Relaxed structures from a DFT study of Rh(acac)3 adsorbed on Rh(111) precovered with 15.9 Zn per nm²

They can include metastable forms and reference structures, such as a clean host or a free molecule. Learned potentials proposed many of the starting structures, and made any amorphous part.

A slab (C15H21O6Rh101Zn25), relaxed in rev-vdW-DF2 with the first 50 atoms held:
168
Lattice="13.4753 0 0 -6.7377 11.67 0 0 0 32.5" pbc="T T F"
Rh 0 1.556 6
Rh 2.695 1.556 6
Rh 5.39 1.556 6
Rh 8.085 1.556 6
Rh 10.78 1.556 6
Rh -1.347 3.89 6
Rh 1.348 3.89 6
Rh 4.043 3.89 6
Rh 6.738 3.89 6
Rh 9.433 3.89 6
Rh -2.695 6.224 6
Rh 0 6.224 6
Rh 2.695 6.224 6
Rh 5.39 6.224 6
Rh 8.085 6.224 6
Rh -4.043 8.558 6
Rh -1.347 8.558 6
Rh 1.348 8.558 6
Rh 4.043 8.558 6
Rh 6.738 8.558 6
Rh -5.39 10.892 6
Rh -2.695 10.892 6
Rh 0 10.892 6
Rh 2.695 10.892 6
Rh 5.39 10.892 6
Rh 1.348 0.778 8.2
Rh 4.043 0.778 8.2
Rh 6.738 0.778 8.2
Rh 9.433 0.778 8.2
Rh 12.128 0.778 8.2
Rh 0 3.112 8.2
Rh 2.695 3.112 8.2
Rh 5.39 3.112 8.2
Rh 8.085 3.112 8.2
Rh 10.78 3.112 8.2
Rh -1.347 5.446 8.2
Rh 1.348 5.446 8.2
Rh 4.043 5.446 8.2
Rh 6.738 5.446 8.2
Rh 9.433 5.446 8.2
Rh -2.695 7.78 8.2
Rh 0 7.78 8.2
Rh 2.695 7.78 8.2
Rh 5.39 7.78 8.2
Rh 8.085 7.78 8.2
Rh -4.043 10.114 8.2
Rh -1.347 10.114 8.2
Rh 1.348 10.114 8.2
Rh 4.043 10.114 8.2
Rh 6.738 10.114 8.2
Rh -1.345 2.333 10.368
Rh 1.351 2.333 10.366
Rh 4.045 2.332 10.367
Rh 6.74 2.333 10.367
Rh 9.435 2.332 10.367
Rh -2.692 4.666 10.368
Rh 0.003 4.667 10.367
Rh 2.698 4.667 10.367
Rh 5.393 4.667 10.367
Rh 8.088 4.666 10.367
Rh -4.04 7 10.367
Rh -1.345 7 10.366
Rh 1.35 7 10.367
Rh 4.046 7 10.366
Rh 6.741 7.001 10.366
Rh -5.388 9.335 10.367
Rh -2.693 9.335 10.366
Rh 0.003 9.335 10.366
Rh 2.698 9.335 10.366
Rh 5.393 9.335 10.366
Rh -6.735 11.668 10.366
Rh -4.04 11.668 10.367
Rh -1.345 11.669 10.367
Rh 1.35 11.669 10.367
Rh 4.045 11.669 10.367
Rh -0.002 1.559 12.581
Rh 2.691 1.558 12.583
Rh 5.386 1.558 12.584
Rh 8.081 1.559 12.581
Rh 10.777 1.559 12.584
Rh -1.351 3.893 12.586
Rh 1.344 3.891 12.581
Rh 4.039 3.892 12.583
Rh 6.734 3.892 12.584
Rh 9.429 3.892 12.584
Rh -2.698 6.225 12.585
Rh -0.005 6.226 12.584
Rh 2.692 6.226 12.581
Rh 5.387 6.226 12.583
Rh 8.081 6.226 12.582
Rh -4.047 8.561 12.581
Rh -1.35 8.561 12.578
Rh 1.344 8.561 12.58
Rh 4.039 8.56 12.581
Rh 6.734 8.56 12.582
Rh -5.394 10.894 12.583
Rh -2.699 10.894 12.583
Rh -0.004 10.894 12.584
Rh 2.691 10.893 12.581
Rh 5.387 10.894 12.581
Zn 1.345 0.78 14.727
Zn 4.039 0.779 14.725
Zn 6.734 0.78 14.725
Zn 9.425 0.78 14.715
Zn 12.129 0.78 14.713
Zn -0.003 3.114 14.728
Zn 2.692 3.113 14.724
Zn 5.387 3.114 14.725
Zn 8.082 3.113 14.727
Zn 10.777 3.116 14.728
Zn -1.35 5.448 14.738
Zn 1.345 5.447 14.712
Zn 4.041 5.448 14.723
Zn 6.735 5.448 14.726
Zn 9.429 5.447 14.724
Zn -2.696 7.784 14.711
Zn -0.002 7.786 14.719
Zn 2.692 7.783 14.722
Zn 5.386 7.782 14.725
Zn 8.08 7.782 14.721
Zn -4.046 10.116 14.724
Zn -1.351 10.115 14.725
Zn 1.345 10.115 14.727
Zn 4.04 10.114 14.721
Zn 6.734 10.115 14.725
H 11.456 0.713 17.517
H -2.751 8.068 17.741
H 1.522 6.44 17.756
H 1.737 4.667 17.895
H 9.368 6.911 17.922
H -0.666 7.12 17.89
H 9.804 0.961 18.109
C 10.805 0.619 18.403
C 1.431 5.58 18.431
C -3.253 7.38 18.434
C -0.973 6.319 18.563
H 4.033 11.23 18.69
C 0.029 5.412 18.957
C -2.324 6.313 18.954
H 2.123 5.705 19.277
H -3.658 7.954 19.282
O 11.083 2.739 19.363
C 11.345 1.493 19.505
O -2.887 5.477 19.743
O -0.11 4.421 19.754
C 12.085 0.9 20.542
H 5.472 11.49 20.488
Rh -1.828 4.09 20.735
C -0.787 1.545 21.632
O 9.965 3.623 21.717
O -0.826 2.799 21.894
O -1.242 5.535 21.994
H 6.741 11.338 22.389
C 0.001 0.736 22.632
H 7.516 3.865 22.64
H 1.037 1.105 22.661
C 9.619 4.237 22.785
C -1.941 5.858 23.017
H -1.217 7.865 23.203
C 8.323 3.746 23.379
C 10.317 5.28 23.417
H -0.423 0.882 23.636
H 8.404 2.671 23.596
C -1.344 6.974 23.836
H -0.342 6.677 24.18
H 8.057 4.283 24.296
H 9.866 5.685 24.322
H -1.963 7.23 24.703

A slab (C15H21O6Rh101Zn25), relaxed in rev-vdW-DF2 with the first 50 atoms held:
168
Lattice="13.4753 0 0 -6.7377 11.67 0 0 0 32.5" pbc="T T F"
Rh 0 1.556 6
Rh 2.695 1.556 6
Rh 5.39 1.556 6
Rh 8.085 1.556 6
Rh 10.78 1.556 6
Rh -1.347 3.89 6
Rh 1.348 3.89 6
Rh 4.043 3.89 6
Rh 6.738 3.89 6
Rh 9.433 3.89 6
Rh -2.695 6.224 6
Rh 0 6.224 6
Rh 2.695 6.224 6
Rh 5.39 6.224 6
Rh 8.085 6.224 6
Rh -4.043 8.558 6
Rh -1.347 8.558 6
Rh 1.348 8.558 6
Rh 4.043 8.558 6
Rh 6.738 8.558 6
Rh -5.39 10.892 6
Rh -2.695 10.892 6
Rh 0 10.892 6
Rh 2.695 10.892 6
Rh 5.39 10.892 6
Rh 1.348 0.778 8.2
Rh 4.043 0.778 8.2
Rh 6.738 0.778 8.2
Rh 9.433 0.778 8.2
Rh 12.128 0.778 8.2
Rh 0 3.112 8.2
Rh 2.695 3.112 8.2
Rh 5.39 3.112 8.2
Rh 8.085 3.112 8.2
Rh 10.78 3.112 8.2
Rh -1.347 5.446 8.2
Rh 1.348 5.446 8.2
Rh 4.043 5.446 8.2
Rh 6.738 5.446 8.2
Rh 9.433 5.446 8.2
Rh -2.695 7.78 8.2
Rh 0 7.78 8.2
Rh 2.695 7.78 8.2
Rh 5.39 7.78 8.2
Rh 8.085 7.78 8.2
Rh -4.043 10.114 8.2
Rh -1.347 10.114 8.2
Rh 1.348 10.114 8.2
Rh 4.043 10.114 8.2
Rh 6.738 10.114 8.2
Rh 5.393 -0.001 10.367
Rh -1.345 2.333 10.366
Rh 1.35 2.332 10.367
Rh 4.045 2.333 10.367
Rh 6.74 2.332 10.366
Rh 9.436 2.332 10.367
Rh -2.693 4.667 10.366
Rh 0.003 4.667 10.366
Rh 2.698 4.667 10.367
Rh 5.393 4.667 10.366
Rh 8.087 4.667 10.365
Rh -4.04 7.001 10.366
Rh -1.345 7.001 10.367
Rh 1.35 7 10.367
Rh 4.045 7 10.366
Rh 6.74 7.001 10.367
Rh -5.388 9.335 10.367
Rh -2.692 9.335 10.367
Rh 0.003 9.335 10.367
Rh 2.697 9.335 10.366
Rh 5.393 9.335 10.368
Rh -6.735 11.668 10.368
Rh -4.04 11.668 10.367
Rh 1.35 11.668 10.366
Rh 4.045 11.668 10.367
Rh -0.005 1.557 12.584
Rh 2.691 1.558 12.583
Rh 5.386 1.558 12.583
Rh 8.08 1.559 12.58
Rh 10.778 1.558 12.583
Rh -1.352 3.893 12.579
Rh 1.344 3.893 12.581
Rh 4.039 3.892 12.583
Rh 6.734 3.892 12.582
Rh 9.428 3.893 12.58
Rh -2.699 6.226 12.583
Rh -0.004 6.226 12.583
Rh 2.691 6.227 12.584
Rh 5.386 6.226 12.581
Rh 8.082 6.225 12.58
Rh -4.045 8.561 12.58
Rh -1.351 8.56 12.583
Rh 1.344 8.56 12.582
Rh 4.038 8.56 12.582
Rh 6.733 8.561 12.583
Rh -5.394 10.894 12.584
Rh -2.699 10.894 12.584
Rh -0.004 10.894 12.582
Rh 2.691 10.893 12.581
Rh 5.386 10.895 12.586
Zn 1.344 0.78 14.727
Zn 4.039 0.781 14.726
Zn 6.733 0.78 14.722
Zn 9.428 0.782 14.71
Zn 12.123 0.78 14.738
Zn -0.004 3.115 14.712
Zn 2.692 3.114 14.723
Zn 5.387 3.114 14.725
Zn 8.082 3.114 14.724
Zn 10.775 3.118 14.72
Zn -1.352 5.448 14.724
Zn 1.345 5.448 14.724
Zn 4.04 5.448 14.726
Zn 6.734 5.447 14.721
Zn 9.429 5.447 14.726
Zn -2.698 7.782 14.725
Zn -0.004 7.781 14.725
Zn 2.691 7.783 14.727
Zn 5.383 7.782 14.719
Zn 8.086 7.782 14.708
Zn -4.045 10.116 14.726
Zn -1.351 10.116 14.726
Zn 1.343 10.114 14.721
Zn 4.039 10.115 14.726
Zn 6.733 10.118 14.729
H 6.971 7.783 17.455
H 9.059 1.06 17.732
H -0.509 3.442 17.748
H 11.079 2.139 17.899
H 1.037 2.554 17.929
H 2.398 10.949 17.907
H 8.53 8.248 18.157
C 9.297 0.239 18.421
C 0.107 2.851 18.438
C 7.574 7.753 18.378
C 11.532 1.394 18.553
H 7.748 6.703 18.642
C 10.713 0.312 18.931
C -0.611 1.625 18.94
H 8.604 0.272 19.275
H 0.395 3.48 19.294
O 6.864 9.777 19.319
C 6.849 8.505 19.463
O 0.097 0.889 19.712
O 4.297 11.014 19.703
H 6.308 6.696 20.437
C 6.222 7.78 20.491
Rh 6.044 10.995 20.688
C 5.489 8.297 21.57
O -5.694 10.845 21.675
O 5.288 9.534 21.833
O 11.931 0.63 21.949
H 5.063 6.302 22.32
C 4.848 7.35 22.554
H 3.759 7.507 22.552
H -3.335 11.596 22.583
C -5.467 11.524 22.736
C 12.559 1.081 22.97
H 11.449 2.904 23.154
C -4.095 11.3 23.321
C 0.389 0.749 23.367
H -3.952 10.228 23.519
H 5.206 7.579 23.569
C 11.76 2.063 23.791
H 2.797 0.195 24.246
H 10.844 1.573 24.151
H 0.758 1.237 24.267
H -1.148 2.446 24.646

A slab (C15H21O6Rh101Zn25), relaxed in rev-vdW-DF2 with the first 50 atoms held:
168
Lattice="13.4753 0 0 -6.7377 11.67 0 0 0 32.5" pbc="T T F"
Rh 0 1.556 6
Rh 2.695 1.556 6
Rh 5.39 1.556 6
Rh 8.085 1.556 6
Rh 10.78 1.556 6
Rh -1.347 3.89 6
Rh 1.348 3.89 6
Rh 4.043 3.89 6
Rh 6.738 3.89 6
Rh 9.433 3.89 6
Rh -2.695 6.224 6
Rh 0 6.224 6
Rh 2.695 6.224 6
Rh 5.39 6.224 6
Rh 8.085 6.224 6
Rh -4.043 8.558 6
Rh -1.347 8.558 6
Rh 1.348 8.558 6
Rh 4.043 8.558 6
Rh 6.738 8.558 6
Rh -5.39 10.892 6
Rh -2.695 10.892 6
Rh 0 10.892 6
Rh 2.695 10.892 6
Rh 5.39 10.892 6
Rh 1.348 0.778 8.2
Rh 4.043 0.778 8.2
Rh 6.738 0.778 8.2
Rh 9.433 0.778 8.2
Rh 12.128 0.778 8.2
Rh 0 3.112 8.2
Rh 2.695 3.112 8.2
Rh 5.39 3.112 8.2
Rh 8.085 3.112 8.2
Rh 10.78 3.112 8.2
Rh -1.347 5.446 8.2
Rh 1.348 5.446 8.2
Rh 4.043 5.446 8.2
Rh 6.738 5.446 8.2
Rh 9.433 5.446 8.2
Rh -2.695 7.78 8.2
Rh 0 7.78 8.2
Rh 2.695 7.78 8.2
Rh 5.39 7.78 8.2
Rh 8.085 7.78 8.2
Rh -4.043 10.114 8.2
Rh -1.347 10.114 8.2
Rh 1.348 10.114 8.2
Rh 4.043 10.114 8.2
Rh 6.738 10.114 8.2
Rh -1.345 2.332 10.366
Rh 1.35 2.332 10.366
Rh 4.045 2.332 10.367
Rh 6.741 2.333 10.367
Rh 9.435 2.332 10.367
Rh -2.692 4.666 10.367
Rh 0.003 4.667 10.367
Rh 2.698 4.666 10.366
Rh 5.393 4.666 10.367
Rh 8.088 4.666 10.367
Rh -4.04 7 10.366
Rh -1.345 7 10.367
Rh 1.35 7 10.367
Rh 4.046 7 10.366
Rh 6.74 7 10.367
Rh -5.387 9.334 10.367
Rh -2.692 9.334 10.368
Rh 0.003 9.334 10.368
Rh 2.698 9.334 10.367
Rh 5.393 9.334 10.366
Rh -6.735 11.668 10.365
Rh -4.04 11.668 10.366
Rh -1.345 11.668 10.367
Rh 1.35 11.668 10.367
Rh 4.045 11.668 10.366
Rh -0.003 1.557 12.581
Rh 2.691 1.558 12.581
Rh 5.388 1.558 12.581
Rh 8.082 1.558 12.584
Rh 10.777 1.558 12.581
Rh -1.351 3.891 12.581
Rh 1.345 3.892 12.581
Rh 4.039 3.892 12.584
Rh 6.734 3.892 12.584
Rh 9.429 3.892 12.583
Rh -2.7 6.227 12.58
Rh -0.003 6.227 12.584
Rh 2.692 6.225 12.582
Rh 5.387 6.226 12.583
Rh 8.082 6.226 12.584
Rh -4.046 8.559 12.582
Rh -1.351 8.559 12.586
Rh 1.343 8.56 12.585
Rh 4.039 8.559 12.581
Rh 6.734 8.56 12.583
Rh -5.394 10.894 12.581
Rh -2.698 10.894 12.583
Rh -0.003 10.894 12.584
Rh 2.691 10.894 12.582
Rh 5.388 10.894 12.58
Zn 1.344 0.779 14.724
Zn 4.041 0.783 14.716
Zn 6.735 0.779 14.727
Zn 9.43 0.78 14.724
Zn 12.125 0.78 14.725
Zn -0.001 3.11 14.719
Zn 2.691 3.113 14.726
Zn 5.388 3.113 14.726
Zn 8.083 3.113 14.726
Zn 10.777 3.111 14.722
Zn -1.353 5.449 14.709
Zn 1.347 5.446 14.722
Zn 4.04 5.448 14.726
Zn 6.735 5.447 14.725
Zn 9.43 5.447 14.725
Zn -2.699 7.781 14.729
Zn -0.002 7.78 14.735
Zn 2.692 7.778 14.722
Zn 5.387 7.781 14.724
Zn 8.082 7.781 14.727
Zn -4.049 10.113 14.717
Zn -1.349 10.115 14.724
Zn 1.343 10.116 14.726
Zn 4.043 10.117 14.71
Zn 6.735 10.116 14.726
H -1.469 5.126 17.476
H 3.483 9.304 17.493
H -2.7 11.138 17.464
H 0.148 4.745 18.096
H 3.048 10.872 18.192
C -0.902 4.881 18.391
C 3.437 9.874 18.437
H -3.909 10.396 18.519
C -3.081 11.121 18.499
H 3.278 0.449 18.755
H -1.304 3.945 18.798
H 4.455 9.955 18.838
O -0.238 7.008 19.123
O 1.259 9.375 19.149
O -1.54 9.489 19.162
C -1.023 6.025 19.364
C 2.502 9.174 19.389
C -1.985 10.662 19.425
Rh -0.168 8.608 20.334
H -2.56 5.022 20.433
C -1.97 5.937 20.398
H 4.131 8.309 20.441
C 3.045 8.369 20.404
H 4.702 0.821 20.505
C -1.552 11.516 20.453
C -2.248 6.896 21.384
C 2.346 7.63 21.372
C -0.571 11.255 21.423
O 1.076 7.583 21.525
O -1.656 8.021 21.542
O 0.093 10.169 21.563
H 9.655 5.66 22.234
H 4.195 6.852 22.207
H 7.578 0.909 22.338
H 5.907 1.551 22.31
H 2.788 5.747 22.289
H -4.091 7.428 22.337
C 6.514 0.648 22.435
C -3.336 6.63 22.394
C 3.112 6.795 22.366
H 6.37 0.247 23.449
H -2.908 6.662 23.407
H 2.876 7.133 23.386

A slab (C15H21O6Rh101Zn25), relaxed in rev-vdW-DF2 with the first 50 atoms held:
168
Lattice="13.4753 0 0 -6.7377 11.67 0 0 0 32.5" pbc="T T F"
Rh 0 1.556 6
Rh 2.695 1.556 6
Rh 5.39 1.556 6
Rh 8.085 1.556 6
Rh 10.78 1.556 6
Rh -1.347 3.89 6
Rh 1.348 3.89 6
Rh 4.043 3.89 6
Rh 6.738 3.89 6
Rh 9.433 3.89 6
Rh -2.695 6.224 6
Rh 0 6.224 6
Rh 2.695 6.224 6
Rh 5.39 6.224 6
Rh 8.085 6.224 6
Rh -4.043 8.558 6
Rh -1.347 8.558 6
Rh 1.348 8.558 6
Rh 4.043 8.558 6
Rh 6.738 8.558 6
Rh -5.39 10.892 6
Rh -2.695 10.892 6
Rh 0 10.892 6
Rh 2.695 10.892 6
Rh 5.39 10.892 6
Rh 1.348 0.778 8.2
Rh 4.043 0.778 8.2
Rh 6.738 0.778 8.2
Rh 9.433 0.778 8.2
Rh 12.128 0.778 8.2
Rh 0 3.112 8.2
Rh 2.695 3.112 8.2
Rh 5.39 3.112 8.2
Rh 8.085 3.112 8.2
Rh 10.78 3.112 8.2
Rh -1.347 5.446 8.2
Rh 1.348 5.446 8.2
Rh 4.043 5.446 8.2
Rh 6.738 5.446 8.2
Rh 9.433 5.446 8.2
Rh -2.695 7.78 8.2
Rh 0 7.78 8.2
Rh 2.695 7.78 8.2
Rh 5.39 7.78 8.2
Rh 8.085 7.78 8.2
Rh -4.043 10.114 8.2
Rh -1.347 10.114 8.2
Rh 1.348 10.114 8.2
Rh 4.043 10.114 8.2
Rh 6.738 10.114 8.2
Rh -1.345 2.332 10.367
Rh 1.35 2.333 10.368
Rh 4.045 2.333 10.367
Rh 6.741 2.333 10.366
Rh 9.435 2.333 10.366
Rh -2.692 4.666 10.367
Rh 0.003 4.666 10.367
Rh 2.697 4.666 10.368
Rh 5.393 4.667 10.367
Rh 8.088 4.667 10.366
Rh -4.04 7.001 10.366
Rh -1.345 7 10.366
Rh 1.35 7.001 10.367
Rh 4.046 7 10.366
Rh 6.741 7 10.366
Rh -5.388 9.335 10.367
Rh -2.693 9.334 10.366
Rh 0.003 9.334 10.367
Rh 2.698 9.335 10.367
Rh 5.393 9.334 10.367
Rh -6.735 11.669 10.367
Rh -4.04 11.669 10.367
Rh -1.345 11.668 10.367
Rh 1.35 11.668 10.367
Rh 4.045 11.668 10.367
Rh -0.003 1.559 12.585
Rh 2.691 1.558 12.584
Rh 5.387 1.557 12.58
Rh 8.082 1.558 12.583
Rh 10.776 1.559 12.581
Rh -1.351 3.891 12.583
Rh 1.344 3.891 12.586
Rh 4.038 3.893 12.583
Rh 6.736 3.893 12.579
Rh 9.429 3.892 12.583
Rh -2.699 6.226 12.581
Rh -0.003 6.226 12.582
Rh 2.692 6.227 12.582
Rh 5.387 6.227 12.582
Rh 8.082 6.226 12.583
Rh -4.046 8.56 12.583
Rh -1.351 8.561 12.581
Rh 1.345 8.561 12.582
Rh 4.039 8.56 12.583
Rh 6.734 8.559 12.58
Rh -5.393 10.895 12.583
Rh -2.699 10.893 12.583
Rh -0.003 10.894 12.583
Rh 2.691 10.894 12.583
Rh 5.386 10.894 12.581
Zn 1.346 0.781 14.728
Zn 4.04 0.778 14.723
Zn 6.735 0.779 14.723
Zn 9.43 0.78 14.726
Zn 12.122 0.783 14.716
Zn -0.004 3.114 14.735
Zn 2.691 3.114 14.73
Zn 5.39 3.114 14.706
Zn 8.082 3.114 14.725
Zn 10.776 3.113 14.727
Zn -1.353 5.445 14.712
Zn 1.347 5.448 14.723
Zn 6.735 5.448 14.724
Zn 9.429 5.448 14.725
Zn 4.039 5.45 14.723
Zn -2.699 7.783 14.723
Zn -0.002 7.785 14.718
Zn 2.691 7.782 14.727
Zn 5.387 7.782 14.726
Zn 8.082 7.781 14.725
Zn -4.046 10.116 14.726
Zn -1.351 10.116 14.726
Zn 1.345 10.116 14.726
Zn 4.039 10.115 14.723
Zn 6.736 10.112 14.714
H 4.951 2.58 17.45
H -0.331 6.285 17.486
H 5.784 11.541 17.517
H 4.964 4.207 18.151
H -1.742 5.501 18.22
H 7.203 10.717 18.186
C 5.066 3.14 18.394
C -0.856 6.113 18.441
C 6.236 11.167 18.452
H 6.069 2.94 18.79
H -1.164 7.086 18.842
H 5.571 10.402 18.872
O 0.733 1.373 19.129
O 2.832 3.238 19.099
O 0.169 4.119 19.131
C 3.978 2.723 19.349
C -0.29 0.651 19.398
C 0.06 5.371 19.38
Rh 1.26 2.912 20.307
C 12.264 0.849 20.44
H 5.322 1.471 20.416
C 4.29 1.817 20.376
C 0.716 6.088 20.396
H 0.51 7.156 20.441
H 11.445 0.134 20.5
C 3.422 1.304 21.354
C 12.279 1.863 21.411
C 1.605 5.582 21.358
O 2.187 1.603 21.509
O -0.314 2.781 21.54
O 1.957 4.36 21.505
H 5.003 0.086 22.213
H 1.92 7.56 22.203
H 10.436 1.13 22.3
H 3.33 6.458 22.276
H -3.375 11.041 22.272
C 3.939 0.304 22.357
C 11.179 1.923 22.441
H 10.679 2.902 22.386
C 2.235 6.522 22.356
H 3.779 0.691 23.374
H 11.616 1.838 23.446
H 1.966 6.205 23.374
